Computed values

formula & symmetry & case & functional & remark & γ_surf [J/m^2] \\
\hline
AlFeNaH6(110) surface & #216 & no spin & DFT (r2SCAN) & perhaps lowered by a distortion & 0.5 \\
Cs6O4N10(01-11) surface & #167 & - & r2SCAN+rVV10 & perhaps lowered by a distortion & 0.2 \\
U4Co3Ni & R3m & (0001) surface & DFT (r2SCAN) & - & 2.0 \\
ordered LaBeGe0.5Si0.5(110) surface & #44 & - & DFT (r2SCAN) & - & 1.2 \\
Y3BO3N2(011) surface & #47 & - & DFT (r2SCAN) & may be polar & 1.2 \\
Ta24Os5Au3 & Im-3 & (211) surface & DFT (r2SCAN) & - & 3.0 \\
AlZnAu4Sc2(102) surface & #123 & - & DFT (r2SCAN) & - & 1.2 \\
Al3VO7 & R3 & (0001) surface & DFT (r2SCAN) & may be polar & 1.7 \\
Pd4Hf3P4(20-1) surface & #6 & - & DFT (r2SCAN) & - & 1.5 \\
chalcopyrite ZnSnN2 & I-42d & (111) surface & DFT-PBEsol & - & 1.8 \\
BaSbTe3 & P21/c & (010) surface & DFT (r2SCAN) & - & 0.2 \\
MgSb2S4(001) surface & #12 & - & r2SCAN+rVV10 & - & 0.2 \\
FeCo2Si(331) surface & #225 & - & r2SCAN+rVV10 & - & 2.9 \\
zinc-blende MnN & F-43m & (331) surface, no spin & DFT-PBEsol & - & 1.7 \\
CoNi3O4(100) surface & #139 & - & DFT (r2SCAN) & - & 1.1 \\
AgCO2F2(100) surface & #14 & another cut & DFT (r2SCAN) & - & 0.1 \\
Zr2MgO2N2(100) surface & #216 & - & DFT (r2SCAN) & may be polar & 1.6 \\
La2MoO6 & P-3 & (10-11) surface & DFT (r2SCAN) & - & 0.7 \\
VO & Pbcm & (010) surface & DFT (r2SCAN) & - & 1.7 \\
ThTe2I2 & C2/m & (001) surface & r2SCAN+rVV10 & - & 0.1 \\
KGa2SbSe2 & P-4m2 & (112) surface & r2SCAN+rVV10 & - & 0.4 \\
Sn2Al3Nb15(0001) surface & #148 & - & DFT (r2SCAN) & - & 2.0 \\
dinickel boride(101) surface & #140 & no spin & DFT (r2SCAN) & - & 2.5 \\
Mo2N3(010) surface & #36 & - & DFT (r2SCAN) & perhaps lowered by a distortion & 1.0 \\